DFT results

Q: What does GGA-PBE give for FePd (R-3m) (spins alternating (11-20) planes) (remark: doubtful: it includes the strain energy of another functional's geometry)?
A: The energy relative to the ferromagnetic start is 231.9 meV per Fe atom.

Task: estimate the GGA-PBEsol result for Pt3Fe3ScP4 (Amm2) (nonmagnetic calculation) (remark: doubtful: it includes the strain energy of another functional's geometry).
Answer: energy relative to the ferromagnetic start -7.11 meV per Fe atom

Task: estimate the GGA-PBEsol result for Fe (elemental iron) (Im-3m) (antiferromagnetic order between adjacent (110) planes) (remark: doubtful: it includes the strain energy of another functional's geometry).
Answer: energy relative to the ferromagnetic start 96.67 meV per Fe atom

Q: What does r2SCAN meta-GGA give for FeGeSi (Ima2) (nonmagnetic calculation) (remark: doubtful: it includes the strain energy of another functional's geometry)?
A: The energy relative to the ferromagnetic start is 317.4 meV per Fe atom.

Task: estimate the LAK result for ferberite (ferrous tungstate) (nonmagnetic calculation) (remark: doubtful: it includes the strain energy of another functional's geometry).
Answer: energy relative to the ferromagnetic start 1328 meV per Fe atom

Q: What does WC give for LaFeO3 (R-3c) (no spin) (remark: doubtful: it includes the strain energy of another functional's geometry)?
A: The energy relative to the ferromagnetic start is 376.6 meV per Fe atom.

Q: What does MS2 give for FeSrCO2 (P4/mmm) (antiferromagnetic order between adjacent (100) planes) (remark: doubtful: it includes the strain energy of another functional's geometry)?
A: The energy relative to the ferromagnetic start is -69.94 meV per Fe atom.

Task: estimate the DFT-LDA result for SbFeO3 (R3c) (spins alternating (0001) planes) (remark: doubtful).
Answer: energy relative to the ferromagnetic start -114.5 meV per Fe atom